Computed values

- NiFeB in Pnma, point defect Ga_B, 25% Ga: DFT (r2SCAN) density of states within about 0.4 eV of the Fermi energy 0.476 states/eV per atom, spin polarisation of the electronic states near the Fermi level -53.68 %, total magnetic moment per cell 10.82 μ_B, largest atomic spin magnetic moment 2.752 μ_B
- Mn2LaSiN in Cmcm, (100) face, 7.6 Å film: DFT-PBEsol (remark: not the ground state) net magnetic moment μ 0.69 μB/atom